DFT results

* CH4 adsorbed on Si/Ti-terminated Ti5Si3(0001): detailed balance with unit sticking on rev-vdW-DF2 (remark: this method missed its lab check on binding energies; the program warned about an electronic state) log10 k_des (s⁻¹) at 200 °C 11.8, log10 k_des (s⁻¹) at 300 °C 12.1, log10 k_des (s⁻¹) at 400 °C 12.2
* cyclo[CH(SiCl3)CHCHCHCH] adsorbate on the Si/Ti-terminated (131) surface of C54-phase TiSi2 (axis setting a < b < c): detailed balance with unit sticking on optB88-vdW//rev-vdW-DF2 (remark: the same calculation in rev-vdW-DF2 missed its lab check on binding energies; some starts fell apart, so it may be short-lived) log10 k_des (s⁻¹) at 200 °C -1.1, log10 k_des (s⁻¹) at 300 °C 2.4, log10 k_des (s⁻¹) at 400 °C 4.7